First-principles data

When the (112̄0) face of Cd₂SSe (space group P3m1, #156) (8.6 Å thick) is calculated with DFT (PBEsol), the ionization potential is 5.92 eV.
When a two-dimensional (2D) nanosheet of ZrSnS₄ (space group P2/m, #10) (1-layer slab) is calculated with r2SCAN meta-GGA, the ionization potential is 6.86 eV.
When the (0001) face of α-Ga₂O₃ (space group R3̄c, #167) (6.7 Å thick) is calculated with DFT (PBEsol), the ionization potential is 7.23 eV.
When the (010) face of InBr (space group Cmcm, #63) (6.0 Å thick) is calculated with DFT (PBE), the ionization potential is 5.06 eV.
When the (112̄0) face of Zn₂SSe (space group R3m, #160) (7.8 Å thick) is calculated with HSEsol, the ionization potential is 6.58 eV.
When the (001) face of GeSiO₄ (space group C2, #5) (6.3 Å thick) is calculated with DFT (PBEsol), the ionization potential is 8.10 eV.
We ran HSE06+D3(BJ) on the (11-20) surface of Y2ScGaN4 (space group R3m) (8.2 Å film) and found that its ionization potential is 3.54 eV.
When a two-dimensional (2D) nanosheet of InSbSeTe₂ (space group R3m, #160) (thickness of 2 layers) is calculated with PBE+D3(BJ) (remark: doubtful), the ionization potential is 5.28 eV.
When the (101̄0) face of wurtzite AlP (13.4 Å thick) is calculated with DFT (PBEsol), the ionization potential is 5.70 eV.
When the (100) surface of In2NAs (space group Pmn21) (5.8 Å film) is calculated with r2SCAN meta-GGA, the ionization potential is 5.32 eV.
When the (101̄0) face of 2H-AuAlO₂ (space group P6₃/mmc, #194) (10.2 Å thick) is calculated with HSE06@PBE, the ionization potential is 5.39 eV.
When a sheet of CuTe2Cl (space group P21/c) (2 layers) is calculated with HSE06 hybrid DFT, the ionization potential is 5.82 eV.
We ran HSEsol on a two-dimensional (2D) nanosheet of BiSbSeTe₂ (space group R3m, #160) (thickness of 2 layers) (remark: doubtful) and found that its ionization potential is 5.80 eV.
We ran r2SCAN meta-GGA on the (010) face of In₅NP₃As (space group Imm2, #44) (4.1 Å thick) and found that its ionization potential is 5.14 eV.
We ran DFT-LDA on the (010) face of GeSnO₄ (space group Cmmm, #65) (13.3 Å thick) and found that its ionization potential is 7.77 eV.
We ran DFT-LDA on a two-dimensional (2D) nanosheet of BiSbS₃ (space group R3m, #160) (1-layer slab) (remark: doubtful) and found that its ionization potential is 6.18 eV.